First-principles data

According to rev-vdW-DF2, the reaction CpH* → (Cp)* + H* on Si-terminated hexagonal MoSi2(10-11) (remark: this method missed its lab check) has an activation energy from the adsorbed reactant of 0.90 eV and an E_TS − E(gas-phase reactant) of -0.41 eV.
According to PBEsol ΔSCF on r2SCAN+rVV10 geometries, an N atom (in C3H10NSi; bonded to H and Si, and to 2 Zr of the surface) of reacted SiMe3(NHSiMe3) (split into C3H9Si (on O) and C3H10NSi (on Zr)) on clean monoclinic ZrO2(-111) surface (adsorbate coverage of 0.75 per nm²) (remark: not checked against measurements; other products may be lower) has a core-level N 1s binding-energy shift (relative to N bonded to H and 2 Si in gaseous SiMe3(NHSiMe3)) of -1.16 eV.
At the transition-state theory on rev-vdW-DF2//r2SCAN+rVV10 level, the reaction Zn (adatom) + Ga (top layer) → Zn (top layer) + Ga (adatom) (an adatom's exchange into the top layer) on clean GaP(110) (1.25 nm² cell) (remark: not checked against measurements) shows a log10 of the rate constant in s⁻¹ at 400 °C of 3.4, a log10 of the rate constant in s⁻¹ at 550 °C of 5.1 and a log10 of the rate constant in s⁻¹ at 700 °C of 6.3.
At the transition-state theory on r2SCAN+rVV10 level, bis(2,4-dimethylpentadienyl)ruthenium adsorbed on a full inhibitor layer of acetic acid (bound by AcOH → C2H3O2* + ½ H2; 7.6 per nm²), less one molecule per cell, on clean Ru(0001) surface (1.57 nm² slab cell, gas phase at 10 Pa) (remark: not checked against measurements; with estimated vibrations) shows a lg θ_eq for molecular adsorption at 250 °C, with no reactions considered of -10.1.
At the ωB97X-D3(BJ) level, gaseous As(SH)⁻ (doublet, anion of: (sulfanyl)arsenic) shows an As–S interatomic distance of 2.242 Å.
At the HISS level, V_O + 2F near the interface of a-Al2O3 on bixbyite In2O3(001) (d_int = 5.2 Å (in a-Al2O3, from interface #1)) (remark: one site in one model; a nearby site is lower; a lower state of another sort isn't counted; a lower structure may be missing; not checked against measurements) shows a binding energy (positive if bound) relative to 2 free F atoms (Fermi level at the VBM of bixbyite In2O3) of 4.52 eV and a binding energy (positive if bound) relative to 2 free F atoms (Fermi level at mid-gap of bixbyite In2O3) of 8.07 eV.
At the PBEsol + Boltzmann transport with a constant mean free path level, HfVP (space group Pnma) (r2SCAN structure, axes b < a < c) (remark: the same calculation in r2SCAN missed its lab check) shows an apparent carrier conc. n_Hall at 295 K (from magnitude of avg. R_H) of 5.72 ×10²² cm⁻³ and a Hall mobility at 295 K normalized to a 1 nm mean free path of 0.557 cm2/V·s.
According to r2SCAN+rVV10, the reaction SiH2(NEt2)2 → SiH(NEt2)2* + H* (SiH2(NEt2)2 = bis(diethylamino)silane) at a full inhibitor layer of aniline (bound by aniline → C6H6N* + ½ H2; 2.6 per nm²), less one molecule per cell, on clean Mo(110) surface (cell footprint 1.54 nm²) has a Bader partial charge on the reacting Mo atom in the transition-state structure of 0.06 e, a Bader partial charge on the reacting Si atom in the transition-state structure of 1.81 e and a Bader partial charge on the reacting H atom in the transition-state structure of -0.38 e.